With r²SCAN, we obtain for Sr2Ca3Mg (Cmmm) an absorptive part of the interband relative permittivity at 0.5 eV of 75, an absorptive part of the interband relative permittivity at 0.75 eV of 32, an absorptive part of the interband relative permittivity at 1 eV of 18, an absorptive part of the interband relative permittivity at 1.25 eV of 13, an absorptive part of the interband relative permittivity at 1.5 eV of 8.1 and an absorptive part of the interband relative permittivity at 2 eV of 4.1. With r²SCAN, we obtain for Ca$_{3}$Si$_{4}$ (Immm) a volume-normalised absorption cross-section of a small spherical particle in water over 400–700 nm of 11 μm²/μm³ and a volume-normalised absorption cross-section of a small spherical particle in water over 700–1350 nm of 13 μm²/μm³.